Simulation summary

At the hybrid DFT (HSE06) level, Ag2AuCl5 (P-1) shows a computed band gap of 2.27 eV. At the hybrid DFT (HSE06) level, Li7In3O8 (P-3m1) shows a computed band gap of 4.13 eV. At the r2SCAN+U+rVV10 level, Cr(OH)F2·H2O (Cmc21) shows a largest atomic moment of 2.41 μB, a magnetisation of 0.00 T and a lead of parallel spins over the best other order of -19 meV per magnetic atom. At the DFT (r2SCAN) level, LaNb3O6 (R32) shows a volume of 13.6 Å³/atom.